Calculated properties

Q: What does rev-vdW-DF2 give for VNbO5 (P4/nmm) (+1.5% uniaxial strain along [100], other dimensions held) (remark: doubtful)?
A: The electron band mass is 1.47 m₀.

Q: What does GGA-PBEsol give for PdCo$_4$Ni (P3m1) (same cell size and shape as PtCo$_4$Pd)?
A: The density of states within about 0.2 eV of the Fermi energy is 0.960 states/eV per atom, the spin polarization around the Fermi energy is -64.02 %, the max. atomic spin moment m$_s$ is 1.790 μB and the m$_L$ (most magnetic element) is 0.093 μB.

Q: What does GGA-PBEsol give for AlGaScN$_3$ (P3m1)?
A: The elastic stiffness coefficient c$_{13}$ is 93.96 GPa, the elastic stiffness coefficient c$_{33}$ is 505.0 GPa, the elastic stiffness coefficient c$_{44}$ is 118.4 GPa, the Poisson's ratio (Voigt–Reuss–Hill average) is 0.244, the polycrystalline longitudinal sound velocity is 8.946 km/s and the isotropic aggregate V$_S$ is 5.203 km/s.

Q: What does GGA-PBEsol give for Na<sub>2</sub>WF<sub>6</sub> (Immm) (on the lattice of Na2UF6)?
A: The nearest-neighbor distance averaged over all atoms is 2.158 Å and the ⟨d$_{NN}$⟩ (W site, 8-fold coordination) is 2.153 Å.

Task: estimate the vdW-DF2 result for CeSeF (P4/nmm).
Answer: calculated energy gap 0.00 eV

Q: What does GGA-PBEsol give for ErZrCo2 (Fm-3m)?
A: The ΔE relative to P4/mmm is 54.31 meV/atom, the Poisson's ratio (Voigt–Reuss–Hill average) is 0.325, the polycrystalline longitudinal sound velocity is 4.370 km/s, the isotropic aggregate V$_S$ is 2.225 km/s and the Debye temperature Θ$_D$ from the average sound velocity is 293.4 K.

Task: estimate the GGA-PBEsol result for V$_3$CrP$_4$ (Pm) ((001) in-plane biaxial strain of -2%).
Answer: calculated energy gap 0.00 eV

Q: What does rev-vdW-DF2 give for SeO3 (P-421c) (at 6 GPa)?
A: The electron band mass is 0.47 m₀.

Task: estimate the r2SCAN meta-GGA result for Hf$_4$BP$_3$ (Pm-3m) (6 GPa).
Answer: cell volume per atom 16.3 Å^3/atom

Task: estimate the TM result for Pd$_3$FeTi$_4$ (P4/mmm).
Answer: density of states within about 0.2 eV of the Fermi energy 1.008 states/eV per atom

Q: What does SevenNet-l3i5 (machine-learned potential) give for MgAgZn2Se4 (Fmm2)?
A: The cell volume per atom is 25.2 Å^3/atom.

Task: estimate the GGA-PBEsol result for Al$_2$Mn$_3$B$_2$ (Cmmm) (AFM stacking of FM (001) layers).
Answer: calculated energy gap 0.00 eV

Q: What does HSE06 hybrid DFT give for Co$_8$Nb$_3$Sc (R3m) (same cell size and shape as ScZr$_3$Co$_8$)?
A: The density of states within about 0.4 eV of the Fermi energy is 0.524 states/eV per atom, the spin polarization around the Fermi energy is 7.47 % and the max. atomic spin moment m$_s$ is 1.954 μB.

Task: estimate the HSE06 hybrid DFT result for AlBiLa$_2$O$_6$ (I4/m).
Answer: calculated energy gap 2.67 eV

Q: What does HSE06 hybrid DFT give for RhTa$_4$Si (I422)?
A: The bulk modulus B$_0$ is 237 GPa.

Task: estimate the r2SCAN meta-GGA result for InHf$_4$C$_2$Sb (P-6m2) (2.5 GPa) (remark: doubtful: the average over energy may be far from the value at the Fermi level itself, and can even change the other way).
Answer: density of states within about 0.2 eV of the Fermi energy 0.319 states/eV per atom

Task: estimate the HSEsol result for GaSbSe$_3$ (Cc).
Answer: calculated energy gap 1.35 eV

Q: What does r2SCAN meta-GGA give for V$_2$Mo$_2$C$_3$ (R3m) (16 GPa)?
A: The density of states within about 0.2 eV of the Fermi energy is 0.544 states/eV per atom.

Task: estimate the MS0 result for Ag7Ga2 (P-3m1) (remark: doubtful: it includes the strain energy of another functional's geometry).
Answer: formation energy per atom -0.02 eV/atom

Q: What does GGA-PBEsol give for Al$_2$RhIr$_2$MnZr$_2$ (P-4m2)?
A: The density of states within about 0.2 eV of the Fermi energy is 0.312 states/eV per atom.

Q: What does HSE06 hybrid DFT give for Rh$_8$MoTa (Cmmm) ((001) in-plane biaxial strain of +2%)?
A: The cell volume per atom is 14.4 Å^3/atom.

Q: What does MACE-MPA-0 (machine-learned potential) give for SnPb$_3$MgSe$_5$ (R3m)?
A: The bulk modulus B$_0$ is 47 GPa.

Q: What does mBEEF give for Ag$_3$RhSr$_4$ (R-3m)?
A: The density of states within about 0.2 eV of the Fermi energy is 0.542 states/eV per atom.

Task: estimate the vdW-DF-cx result for Pt$_2$ZrS$_6$ (C2/m) (-1.5% uniaxial strain parallel to [010]).
Answer: calculated smallest valence-to-conduction band gap at the same k-point 1.027 eV